Relaxed structures from a DFT study of randomly placed Ta atoms on Zr sites in ZrN (Fm-3m); 2.9 per 100 lattice sites, or 6% of the Zr sites

They can include metastable forms, forms that only their symmetry keeps from distorting, and reference structures, such as a clean host or a free molecule. Many lattices were held, and may come from another functional. Learned potentials proposed many of the starting structures, and made any amorphous part.

A periodic cell (104 N, 6 Ta and 98 Zr atoms), relaxed in PBEsol with the lattice free:
208
Lattice="6.8257 -9.0849 6.8226 -11.3433 -6.792 -0.0041 4.5475 -6.8158 -11.371" pbc="T T T"
N -4.519 -15.834 -9.1
Ta -4.528 -13.607 -9.096
N -2.304 -13.62 -9.103
Zr 0.003 -13.618 -9.096
N -4.527 -11.38 -9.106
Zr -2.264 -11.352 -9.098
N 0.009 -11.343 -9.098
Zr 2.28 -11.346 -9.095
N -2.26 -9.079 -9.096
Zr 0.01 -9.068 -9.089
N 2.281 -9.078 -9.086
Zr 4.559 -9.071 -9.093
Zr 2.278 -6.811 -9.09
N 4.587 -6.802 -9.105
N -4.538 -13.615 -6.867
Ta -2.243 -18.153 -6.828
N -0.023 -18.198 -6.818
Zr -4.516 -15.878 -6.835
N -2.257 -15.927 -6.822
Zr 0.008 -15.897 -6.814
N 2.286 -15.89 -6.819
Zr -2.265 -13.625 -6.831
N 0.015 -13.619 -6.818
Zr 2.291 -13.616 -6.821
N 4.573 -13.622 -6.826
Zr 6.844 -13.616 -6.825
Zr -4.532 -11.35 -6.84
N -2.261 -11.356 -6.826
Zr 4.568 -11.351 -6.823
N 6.872 -11.35 -6.823
N -6.799 -11.335 -6.836
Zr 0.016 -11.34 -6.823
N 2.298 -11.347 -6.82
N -4.527 -9.078 -6.827
Zr -2.254 -9.074 -6.827
Zr 2.28 -9.073 -6.814
N 4.558 -9.08 -6.821
N 0.012 -9.041 -6.82
Ta 0.01 -6.819 -6.819
N 2.237 -6.809 -6.819
Zr 4.545 -6.813 -6.831
Zr 2.272 -4.548 -6.831
Zr 0.032 -22.676 -4.559
N 0.023 -20.415 -4.599
Zr 2.283 -20.431 -4.55
N -2.239 -18.152 -4.598
Zr 0.018 -18.157 -4.557
N 2.284 -18.159 -4.551
N -4.516 -15.884 -4.56
Zr -2.242 -15.889 -4.553
Zr -4.523 -13.614 -4.559
N -2.25 -13.62 -4.55
Zr 9.107 -13.621 -4.56
Zr 6.838 -11.358 -4.558
Zr -6.799 -11.341 -4.551
N -4.525 -11.342 -4.557
Zr -2.251 -11.347 -4.551
N -6.799 -9.072 -4.559
Zr -4.527 -9.072 -4.552
N -2.251 -9.077 -4.556
Zr 0.022 -9.069 -4.551
N -4.527 -6.803 -4.555
Zr -2.25 -6.809 -4.559
N 0.013 -6.808 -4.589
Zr 0.008 -4.548 -4.555
N 2.274 -4.55 -4.556
Zr 4.557 -18.162 -4.546
N 6.833 -18.163 -4.544
N 0.017 -15.892 -4.51
Zr 2.28 -15.888 -4.545
N 4.556 -15.892 -4.548
Zr 6.833 -15.891 -4.548
N 9.106 -15.891 -4.547
Zr 0.018 -13.625 -4.542
N 2.287 -13.617 -4.547
Zr 4.56 -13.622 -4.548
N 6.835 -13.622 -4.549
N 4.559 -11.35 -4.545
N 0.02 -11.346 -4.547
Zr 2.285 -11.343 -4.542
N 2.284 -9.081 -4.506
Zr 4.55 -9.082 -4.545
Zr 2.274 -6.821 -4.549
N 4.544 -6.817 -4.548
Zr 0.031 -20.419 -2.289
Zr 2.288 -18.156 -2.277
Zr -2.24 -18.142 -2.29
N 0.024 -18.113 -2.286
Zr -4.517 -15.881 -2.279
N -2.215 -15.882 -2.28
Ta 0.018 -15.888 -2.281
N 2.251 -15.889 -2.277
Zr 4.562 -15.892 -2.268
N 0.017 -13.658 -2.275
N -4.522 -13.61 -2.277
Zr -2.249 -13.624 -2.277
Zr 2.286 -13.623 -2.276
N 4.561 -13.621 -2.274
Zr 6.83 -13.636 -2.271
N 9.097 -13.625 -2.281
N -2.25 -11.35 -2.276
N 6.83 -11.364 -2.282
N -6.794 -11.342 -2.269
Zr -4.523 -11.342 -2.275
Zr 0.025 -11.35 -2.276
N 2.292 -11.311 -2.276
Zr 4.557 -11.348 -2.273
N -9.067 -9.074 -2.277
Zr -6.797 -9.071 -2.276
N -4.517 -9.073 -2.275
Zr -2.248 -9.076 -2.279
N 0.059 -9.091 -2.281
Ta 2.286 -9.077 -2.274
N 4.521 -9.086 -2.276
N 2.285 -6.854 -2.28
N -6.808 -6.802 -2.283
Zr -4.535 -6.803 -2.28
N -2.26 -6.801 -2.281
Zr 0.017 -6.817 -2.284
Zr 4.547 -6.822 -2.27
Zr 2.276 -4.552 -2.274
Zr -2.27 -4.528 -2.278
N 0.002 -4.531 -2.28
Zr 0.004 -2.259 -2.273
N 6.833 -15.894 -2.233
N -2.24 -18.154 -0.016
Zr 0.029 -18.149 -0.018
N -4.515 -15.891 0.004
Zr -2.24 -15.886 -0.009
N 0.034 -15.884 -0.047
Zr 2.296 -15.89 -0.008
N 4.606 -15.893 -0.001
N 6.832 -13.673 -0.002
Zr -4.521 -13.614 0.005
N -2.247 -13.617 0
Zr 0.021 -13.621 -0.009
N 2.29 -13.618 -0.004
Zr 4.564 -13.626 -0.003
N 4.556 -11.356 -0.003
Zr 6.83 -11.362 -0.005
Zr -6.796 -11.337 0.006
N -4.524 -11.342 0.006
Zr -2.253 -11.345 -0.002
N 0.018 -11.348 -0.004
Zr 2.286 -11.342 -0.009
Zr -9.072 -9.058 0.003
N -6.803 -9.063 0.006
Zr -4.53 -9.071 0.001
N -2.254 -9.073 0.001
Zr 0.022 -9.078 -0.012
N 2.288 -9.078 -0.043
Zr 4.551 -9.088 -0.005
N -9.079 -6.794 0.041
Zr -6.815 -6.796 0.001
N -4.537 -6.802 -0.003
Zr -2.26 -6.802 -0.004
N 0.011 -6.808 -0.015
Zr 2.279 -6.814 -0.009
N 4.547 -6.819 0.004
N -6.817 -4.532 0.001
Zr -4.54 -4.533 0
N -2.267 -4.532 0
Zr 0.006 -4.536 -0.006
N 2.276 -4.539 0.006
Zr -2.266 -2.262 0.003
N 0.004 -2.256 0.005
Zr -2.245 -18.151 2.27
Zr -4.519 -15.87 2.284
N -2.251 -15.879 2.277
Zr 0.02 -15.888 2.265
N -4.527 -13.607 2.315
Zr -2.264 -13.611 2.281
N 0.012 -13.616 2.266
Zr 2.288 -13.62 2.27
N 4.563 -13.624 2.269
N 6.828 -11.356 2.272
N -6.792 -11.337 2.313
Zr -4.533 -11.346 2.291
N -2.262 -11.345 2.273
Zr 0.013 -11.343 2.271
N 2.286 -11.348 2.27
Zr 4.558 -11.349 2.272
Zr -6.802 -9.072 2.283
N -4.533 -9.075 2.284
Zr -2.263 -9.075 2.278
N 0.009 -9.072 2.269
Zr 2.283 -9.075 2.267
N 4.557 -9.074 2.273
N -2.273 -6.802 2.272
Zr 0.01 -6.803 2.267
N 2.284 -6.794 2.269
Zr 4.557 -6.803 2.285
N 0.01 -4.529 2.27
Zr 2.287 -4.53 2.283
N -4.521 -15.829 4.548
Ta -4.53 -13.601 4.542
Zr 0.007 -13.615 4.544
N 2.278 -13.616 4.547
Zr -2.272 -11.348 4.547
N -0.002 -11.343 4.548
Zr 2.277 -11.345 4.548
N 4.552 -11.334 4.549
Zr 0.013 -9.073 4.548
N 2.285 -9.073 4.545
Zr 4.559 -9.067 4.547
N 4.595 -6.766 4.549
Zr -2.255 -15.875 4.551
N -2.303 -13.612 4.551

A periodic cell (104 N, 6 Ta and 98 Zr atoms), relaxed in PBEsol with the lattice free:
208
Lattice="-11.3397 0.0001 -6.7913 -4.553 9.1022 9.0835 4.5528 9.102 -9.0834" pbc="T T T"
N -6.793 9.101 -13.601
Zr -4.526 9.086 -13.623
Zr -4.525 6.827 -11.351
Zr -9.061 6.825 -11.327
N -6.794 6.824 -11.341
N -9.06 9.096 -11.284
Zr -6.799 9.101 -11.329
N -4.524 9.103 -11.349
Zr -2.25 9.102 -11.339
N 0.016 9.1 -11.294
N -6.803 11.377 -11.332
Zr -4.529 11.378 -11.344
Zr -9.065 4.548 -9.074
N -6.797 4.555 -9.076
Zr -6.805 6.834 -9.07
N -4.524 6.824 -9.084
Zr -2.245 6.836 -9.077
N -9.064 6.88 -9.065
Ta -9.062 9.131 -9.053
N -6.832 9.101 -9.066
Zr -4.531 9.102 -9.074
N -2.225 9.101 -9.076
Ta 0.012 9.101 -9.068
N 2.238 9.105 -9.068
Zr -6.818 11.368 -9.061
N -4.534 11.38 -9.074
Zr -2.253 11.366 -9.07
N -6.809 13.648 -9.063
Zr -9.075 13.655 -9.055
N -9.069 11.358 -9.026
Zr -9.074 2.279 -6.807
N -6.8 2.266 -6.806
Zr -6.799 4.549 -6.803
N -9.07 4.558 -6.8
N -4.527 4.551 -6.803
Zr -2.255 4.552 -6.805
N -11.337 6.833 -6.792
Zr -9.071 6.835 -6.803
N -6.801 6.832 -6.801
Zr -4.528 6.825 -6.806
N -2.254 6.827 -6.806
Zr 0.015 6.839 -6.813
N 2.283 6.825 -6.806
Zr -11.324 9.116 -6.8
N -9.067 9.132 -6.838
Zr -6.814 9.115 -6.807
N -4.535 9.099 -6.799
Zr -2.257 9.103 -6.812
N 0.007 9.11 -6.844
Zr 2.274 9.1 -6.805
Ta -9.074 11.341 -6.813
N -11.29 11.382 -6.798
N -6.848 11.383 -6.802
Zr -4.539 11.375 -6.804
N -2.268 11.378 -6.801
Zr 0.005 11.379 -6.802
N 2.27 11.378 -6.792
N -9.066 13.636 -6.802
Zr -11.318 13.653 -6.806
Zr -6.818 13.654 -6.799
N -4.539 13.652 -6.802
Zr -2.26 13.653 -6.797
N -11.3 15.921 -6.794
Ta -9.077 15.938 -6.8
N -6.849 15.921 -6.798
N -9.074 11.385 -4.584
N -9.072 15.921 -4.574
Zr -11.349 2.276 -4.521
N -9.075 2.264 -4.538
Zr -6.802 2.275 -4.531
N -4.523 2.276 -4.529
Zr -9.079 4.548 -4.528
N -6.804 4.55 -4.531
Zr 0.02 4.544 -4.538
N -11.351 4.551 -4.522
Zr -4.53 4.55 -4.526
N -2.255 4.554 -4.533
Zr -11.346 6.826 -4.52
N -9.074 6.831 -4.531
Zr -6.804 6.824 -4.53
N -4.532 6.825 -4.533
Zr -2.26 6.832 -4.533
N 0.011 6.833 -4.539
N -11.344 9.103 -4.528
Zr -9.076 9.113 -4.543
N -6.803 9.101 -4.536
Zr -4.53 9.101 -4.527
N -2.257 9.11 -4.538
Zr 0.016 9.111 -4.539
Zr -11.338 11.378 -4.53
Zr -6.813 11.378 -4.54
N -4.534 11.376 -4.531
Zr -2.255 11.387 -4.534
N 0.005 11.422 -4.535
Zr 2.266 11.378 -4.525
N -11.335 13.651 -4.54
Zr -9.072 13.655 -4.55
N -6.797 13.651 -4.535
Zr -4.526 13.652 -4.531
N -2.218 13.653 -4.532
Ta 0.01 13.656 -4.531
N 2.228 13.656 -4.532
Zr -11.338 15.926 -4.531
Zr -6.809 15.925 -4.535
N -4.535 15.929 -4.526
N -6.806 2.273 -2.257
Zr -4.534 2.266 -2.251
N -2.266 2.273 -2.255
Zr 0.008 2.277 -2.275
N -9.092 4.55 -2.257
Zr -6.812 4.549 -2.257
Zr -2.264 4.55 -2.263
Zr -11.363 4.554 -2.251
N 0.006 4.556 -2.27
Zr -9.081 6.824 -2.26
N -6.807 6.826 -2.258
Zr -4.533 6.825 -2.258
N -2.26 6.826 -2.262
Zr 0.015 6.836 -2.27
Zr -11.356 9.111 -2.257
N -9.078 9.099 -2.271
Zr -6.805 9.102 -2.263
N -4.524 9.103 -2.26
Zr -2.252 9.103 -2.264
N 0.055 9.109 -2.277
Ta -13.614 11.388 -2.25
N -11.392 11.379 -2.263
Zr -9.087 11.378 -2.273
N -6.813 11.376 -2.266
Zr -4.531 11.381 -2.259
N -2.254 11.382 -2.258
Zr 0.022 11.379 -2.27
Zr -11.353 13.646 -2.261
N -9.077 13.654 -2.271
Zr -6.805 13.652 -2.264
N -4.531 13.658 -2.261
Zr -2.257 13.655 -2.268
N 0.006 13.65 -2.31
N -6.802 15.93 -2.263
Zr -4.531 15.935 -2.252
N -2.261 15.929 -2.264
Zr 0.009 15.92 -2.268
N -4.539 4.545 -2.249
N -11.353 6.833 -2.249
N -13.616 9.15 -2.244
N -4.544 2.231 0.014
Zr -2.28 2.269 0.015
N -0.008 2.268 -0.002
N -6.816 4.545 0.015
Zr -4.541 4.541 0.02
N -2.272 4.546 0.01
Zr -9.09 4.553 0.013
Zr -0.002 4.55 -0.001
Zr -11.361 6.827 0.022
N -9.086 6.828 0.014
Zr -6.814 6.825 0.013
N -4.542 6.819 0.015
Zr -2.267 6.823 0.009
Zr -13.623 9.09 0.021
N -11.357 9.107 0.016
Zr -9.085 9.101 0.008
N -6.808 9.103 0.012
Zr -4.534 9.104 0.009
N -2.261 9.099 0.01
N -13.62 11.372 -0.029
Zr -11.357 11.382 0.004
N -9.081 11.376 0.002
Zr -6.808 11.381 0.006
N -4.526 11.387 0.013
Zr -2.251 11.379 0.013
Zr -9.08 13.652 0.004
N -6.806 13.658 0.008
Zr -4.532 13.662 0.009
N -2.257 13.658 0.002
Zr -2.264 15.937 0.008
N -4.526 15.971 0.009
Zr -0.003 18.191 0.002
N -13.623 6.815 0.061
N -4.549 4.547 2.328
Zr -2.284 4.555 2.286
Zr -9.094 6.827 2.286
N -6.824 6.826 2.283
Zr -4.546 6.817 2.289
N -2.279 6.831 2.287
N -13.636 9.064 2.283
Zr -11.366 9.088 2.287
N -9.09 9.104 2.29
Zr -6.813 9.101 2.285
N -4.541 9.099 2.279
Zr -2.272 9.109 2.284
Zr -9.081 11.379 2.282
N -6.806 11.378 2.276
Zr -4.53 11.377 2.285
N -2.264 11.378 2.319
Zr -2.266 13.648 2.276
N -4.536 13.658 2.279
Zr -6.812 6.818 4.549
Zr -4.537 9.102 4.548
N -4.5 11.37 4.546
N -2.274 13.619 4.538
N -4.552 6.789 4.552
Zr -2.287 6.826 4.554
N -11.362 9.099 4.556
Zr -9.086 9.104 4.564
N -6.812 9.096 4.558
Zr -6.806 11.375 4.551
Zr -6.821 9.102 6.828
N -4.549 9.1 6.818

A periodic cell (104 N, 6 Ta and 98 Zr atoms), relaxed in PBEsol with the lattice free:
208
Lattice="0.0002 -9.0739 9.0701 -4.5545 9.0987 9.0947 -13.6317 -2.2666 -2.2659" pbc="T T T"
N -13.644 -2.264 0.003
Zr -11.361 -2.26 0.007
Zr -6.817 -2.266 0.015
N -9.088 -2.244 0.013
N -6.819 0.003 0.046
Zr -4.557 -0.002 0.004
N -13.622 -4.537 2.273
Zr -11.351 -4.531 2.277
N -9.045 -4.522 2.29
Ta -6.815 -4.543 2.274
Zr -13.629 -2.263 2.275
N -11.35 -2.256 2.278
Zr -9.069 -2.258 2.278
N -6.818 -2.263 2.272
Zr -4.566 -2.274 2.267
N -2.284 -2.277 2.264
Zr -0.003 -2.27 2.27
N -13.625 0.011 2.277
Zr -11.354 0.016 2.275
N -9.048 0.018 2.276
Ta -6.816 0.016 2.269
N -4.588 -0.008 2.268
Zr -2.284 0 2.266
N -6.819 2.229 2.269
Zr -4.556 2.263 2.268
N -13.628 -6.803 4.537
Zr -11.346 -6.797 4.55
Zr -6.813 -6.792 4.539
N -2.276 -4.584 4.535
Zr -13.63 -4.533 4.543
N -6.812 -4.527 4.498
Zr -4.546 -4.546 4.527
N -13.634 -2.258 4.546
Zr -11.356 -2.262 4.548
Zr -6.817 -2.264 4.53
N -4.547 -2.273 4.531
Zr -2.273 -2.279 4.535
Zr -13.63 0.015 4.548
Zr -9.082 0.011 4.539
N -6.819 0.005 4.497
Zr -4.557 0 4.532
N -2.277 -0.008 4.538
Zr -11.361 2.289 4.548
N -9.089 2.286 4.533
Zr -6.819 2.274 4.535
N -4.547 2.274 4.539
Zr -2.274 2.273 4.539
N -2.276 4.546 4.545
N -9.074 -6.797 4.591
N -11.354 -4.53 4.552
Zr -9.078 -4.534 4.554
N -9.086 -2.26 4.555
N -11.357 0.016 4.551
Zr -15.911 2.286 4.553
N -13.638 2.29 4.555
N -13.631 -9.069 6.802
Zr -11.352 -9.058 6.809
Zr -6.824 -9.061 6.813
N -9.088 -9.016 6.812
Zr -13.626 -6.797 6.81
N -11.318 -6.794 6.814
Ta -9.088 -6.788 6.818
N -6.857 -6.8 6.809
Zr -4.548 -6.802 6.796
N -2.283 -6.806 6.754
N -13.626 -4.524 6.813
Zr -11.344 -4.534 6.824
Zr -6.831 -4.541 6.805
N -4.552 -4.535 6.796
Zr -2.276 -4.542 6.799
Zr -13.633 -2.254 6.819
N -11.363 -2.261 6.823
Zr -9.09 -2.274 6.827
N -6.819 -2.269 6.808
Zr -4.549 -2.268 6.804
N -2.273 -2.269 6.807
Zr -15.91 0.016 6.82
N -13.639 0.02 6.824
Zr -11.366 0.011 6.825
N -9.093 -0.002 6.817
Zr -6.818 0.005 6.809
N -4.546 0.006 6.807
Zr -2.276 0.004 6.812
N -15.912 2.291 6.827
Zr -13.636 2.291 6.828
N -11.366 2.289 6.827
Zr -9.096 2.279 6.816
N -6.825 2.281 6.82
Zr -4.553 2.278 6.812
N -2.276 2.279 6.812
Zr -15.913 4.566 6.827
N -13.643 4.573 6.836
Zr -11.37 4.564 6.829
N -9.095 4.551 6.809
Zr -6.824 4.553 6.813
N -4.551 4.551 6.816
N -9.089 -4.568 6.851
N -9.088 -6.756 9.039
Zr -13.633 -9.064 9.074
N -11.357 -9.058 9.077
N -2.279 -9.077 9.062
Zr -0.004 -9.072 9.067
Zr -9.081 -9.048 9.079
N -13.626 -6.795 9.082
Zr -11.342 -6.785 9.073
Zr -6.834 -6.8 9.075
N -4.558 -6.807 9.07
Zr -2.278 -6.805 9.06
Zr -13.626 -4.523 9.085
N -11.32 -4.522 9.087
Ta -9.091 -4.54 9.069
N -6.863 -4.538 9.061
Zr -4.556 -4.534 9.071
N -2.275 -4.533 9.071
Zr -15.91 -2.251 9.087
Zr -11.344 -2.261 9.095
N -9.094 -2.311 9.132
Zr -6.843 -2.273 9.084
N -4.558 -2.263 9.076
Zr -2.275 -2.262 9.077
N -13.627 -2.25 9.09
N -15.917 0.021 9.092
Zr -13.638 0.022 9.099
N -11.366 0.017 9.096
Zr -9.095 -0.002 9.094
N -6.824 0.001 9.078
Zr -4.553 0.007 9.083
N -2.277 0.01 9.083
Zr -15.916 2.293 9.1
N -13.642 2.3 9.11
Zr -11.368 2.295 9.103
N -9.099 2.272 9.089
Zr -6.828 2.279 9.096
N -4.551 2.28 9.088
N -15.91 4.565 9.098
Zr -13.63 4.571 9.112
N -11.37 4.564 9.138
Zr -9.109 4.554 9.098
N -6.832 4.552 9.088
Zr -4.557 4.553 9.091
N -9.102 6.824 9.081
Zr -6.832 6.825 9.09
N -4.556 6.826 9.091
N -11.358 -6.78 11.346
Zr -9.084 -6.788 11.333
N -2.278 -6.801 11.33
Zr -11.344 -4.507 11.345
N -9.093 -4.478 11.294
Zr -6.839 -4.534 11.333
N -4.557 -4.536 11.342
Zr -2.278 -4.53 11.341
N -6.862 -2.271 11.344
Zr -4.559 -2.261 11.346
N -2.277 -2.257 11.35
Zr -13.631 -6.789 11.351
Zr -15.905 -4.52 11.354
N -13.626 -4.516 11.356
N -15.906 -2.248 11.358
Zr -13.63 -2.243 11.359
N -11.321 -2.233 11.358
Ta -9.088 -2.249 11.355
Zr -15.917 0.026 11.366
N -13.646 0.033 11.369
Zr -11.362 0.028 11.365
N -9.097 -0.024 11.359
Zr -6.834 0.006 11.355
N -4.557 0.014 11.353
N -15.914 2.296 11.371
Zr -13.633 2.308 11.378
N -11.365 2.343 11.367
Zr -9.096 2.282 11.365
N -6.828 2.275 11.401
Zr -4.563 2.284 11.365
N -9.138 4.547 11.359
Zr -6.837 4.544 11.365
N -4.567 4.555 11.361
N -15.911 -4.514 13.625
Zr -13.635 -4.51 13.626
N -11.364 -4.512 13.627
Zr -9.093 -4.513 13.6
N -6.823 -4.516 13.608
Zr -4.551 -4.525 13.61
N -4.553 -2.25 13.618
Zr -15.911 -2.238 13.63
N -13.636 -2.237 13.632
Zr -11.361 -2.241 13.621
N -9.098 -2.243 13.575
Zr -6.834 -2.245 13.608
N -15.917 0.033 13.637
Zr -13.64 0.036 13.639
N -11.366 0.033 13.643
Zr -9.089 0.027 13.622
Zr -4.56 0.025 13.621
N -6.824 0.06 13.617
N -9.063 2.29 13.626
Ta -6.835 2.291 13.626
N -4.599 2.289 13.626
Zr -4.562 4.552 13.631
N -15.916 -2.234 15.901
Zr -13.64 -2.229 15.903
N -11.369 -2.236 15.901
Zr -9.099 -2.246 15.879
N -6.825 -2.246 15.885
Zr -4.554 -2.248 15.887
N -9.103 0.025 15.893
Zr -6.83 0.03 15.883
N -4.556 0.024 15.891
Zr -4.563 2.295 15.89
